{"compound": "ZrTaW4", "space_group": "P63mc", "method": "HISS", "density of states within about 0.4 eV of the Fermi level [states/eV per atom]": 0.365, "energy of mixing from TaW2 and ZrW2 in the P63/mmc structure [meV/atom]": -17.92}